First-principles data

Q: What does r²SCAN give for a Zn atom (bonded to 4 O; to 5 O without the defect; 2.54 Å from the defect) at an O vacancy (charge 0; the missing O was bonded to 1 Ga and 3 Zn; nearest metals Ga at 1.4 Å, Zn at 1.7 Å, Zn at 1.8 Å, Zn at 2.5 Å and Zn at 3.5 Å) in non-crystalline In–Ga–Zn oxide with [In]:[Ga]:[Zn] = 1:3:6 (remark: not checked against measurements; a learned potential made the glass; with the core hole its sign may differ)?
A: The Zn 1s binding energy shift in the initial-state approximation, relative to the Zn mean in the pristine film is 0.08 eV and the Zn 1s BE shift (initial state only, same atom, defective minus pristine) is 0.19 eV.

Task: estimate the r²SCAN result for a Zn atom (bonded to 4 O; 3.62 Å from the defect) (the higher in shift of 2 such) at interstitial H (charge -1; as H on metal; nearest metals Zn at 1.7 Å, Zn at 1.7 Å, Zn at 2.6 Å, Zn at 2.7 Å and Zn at 2.9 Å) in amorphous oxide of In and Zn in the atomic ratio 1:2 (remark: not checked against measurements; a learned potential made the glass; usually not the lowest form at this charge; includes a lasting rearrangement of the glass; without the cell's charged background, about 0.2 eV higher per unit of positive charge; with the core hole its sign may differ).
Answer: Zn 1s binding energy shift in the initial-state approximation, relative to the Zn mean in the pristine film -0.30 eV and Zn 1s BE shift (initial state only, same atom, defective minus pristine) 0.01 eV

Task: estimate the r²SCAN result for a Zn atom (bonded to 4 O; 2.56 Å from the defect) at interstitial H (charge -1; as a hydroxyl; nearest metals Zn at 2.4 Å, Zn at 2.6 Å, Zn at 2.7 Å, Zn at 2.7 Å and Zn at 2.7 Å) in amorphous oxide of Ga and Zn in the atomic ratio 1:5 (remark: not checked against measurements; a learned potential made the glass; metals trap two of the electrons, and in HSE06 such forms are almost never as stable as charge +1; includes a lasting rearrangement of the glass; without the cell's charged background, about 0.2 eV higher per unit of positive charge; with the core hole its sign may differ).
Answer: Zn 1s binding energy shift in the initial-state approximation, relative to the Zn mean in the pristine film -0.26 eV and Zn 1s BE shift (initial state only, same atom, defective minus pristine) -0.32 eV

Task: estimate the r²SCAN result for a Zn atom (bonded to 4 O; 3.97 Å from the defect) at interstitial H (charge +1; as a hydroxyl; nearest metals Ga at 2.4 Å, Zn at 2.6 Å, Ga at 3.2 Å, Zn at 3.4 Å and Zn at 3.6 Å) in amorphous oxide of Ga and Zn in the atomic ratio 1:1 (remark: not checked against measurements; a learned potential made the glass; includes a lasting rearrangement of the glass; without the cell's charged background, about 0.2 eV higher per unit of positive charge; with the core hole its sign may differ).
Answer: Zn 1s binding energy shift in the initial-state approximation, relative to the Zn mean in the pristine film -0.43 eV and Zn 1s BE shift (initial state only, same atom, defective minus pristine) -0.24 eV

Task: estimate the r²SCAN result for a Zn atom (bonded to 4 O; 3.70 Å from the defect) (the higher in shift of 2 such) at an O vacancy with one H 2.3 Å away (charge -1; as H on metal; the missing O was bonded to 1 In and 4 Zn; the metals nearest to the vacant site are Zn at 1.5 Å, Zn at 1.7 Å, Zn at 2.0 Å, Zn at 2.4 Å and In at 2.4 Å) in amorphous oxide of In and Zn in the atomic ratio 1:5 (remark: not checked against measurements; a learned potential made the glass; it may ionize in a larger cell; metals trap two of the electrons, and in HSE06 such forms are almost never as stable as charge +1; without the cell's charged background, about 0.2 eV higher per unit of positive charge; with the core hole its sign may differ).
Answer: Zn 1s binding energy shift in the initial-state approximation, relative to the Zn mean in the pristine film 0.10 eV and Zn 1s BE shift (initial state only, same atom, defective minus pristine) 0.02 eV